Computed values

According to r2SCAN meta-GGA, Fe2HfAl intermetallic (space group P4/mmm, no. 123) has a net spin moment of 0.0 Bohr magnetons per atom.

According to r2SCAN meta-GGA, Mn2Co2NiPtAl2 (space group P-4m2, no. 115) has a net spin moment of 1.3 Bohr magnetons per atom.

At the r²SCAN+U level, copper fluoride (Cu2F3) (space group Imm2, no. 44) shows a net spin moment of 0.2 Bohr magnetons per atom.

According to r2SCAN meta-GGA, ordered Ta0.5Nb0.5Co2 (space group F-43m, no. 216) has a net spin moment of 1.1 Bohr magnetons per atom.

At the r2SCAN meta-GGA level, HfMnGa5 (space group P4/mmm) shows a net spin moment of 0.0 Bohr magnetons per atom.

According to r²SCAN+rVV10, strontium indium uranium selenide (SrIn2USe4) (space group P2/m, no. 10) has a net spin moment of 0.0 Bohr magnetons per atom.

At the r2SCAN meta-GGA level, Rh2VAl intermetallic (space group I4/mmm, no. 139) shows a net spin moment of 0.3 Bohr magnetons per atom.

At the r2SCAN meta-GGA level, Ta2Co2Ir intermetallic (space group P4/mbm, no. 127) shows a net spin moment of 0.0 Bohr magnetons per atom.